NiAs-type SnCu by vdW-DF3-opt2 -> electronic density of states near the Fermi level (within about 0.4 eV) 0.303 states/eV per atom
ordered Sn0.5Ge0.5Se (P21/c, No. 14), neutral O interstitial defect (O_i), 32-atom supercell, elemental reference states by vdW-DF2 (remark: doubtful: it includes the strain energy of another functional's geometry) -> E_f 0.20 eV
SrH2S2 (P-3m1, No. 164) by DFT (LDA) -> harmonic mean of the directional hole effective masses 0.809 m0
BaRh2In (R-3m, No. 166), (10-10) facet, thickness t = 8.0 Å by HISS (remark: doubtful: it includes the strain energy of another functional's geometry) -> γ_surf 1.06 J/m²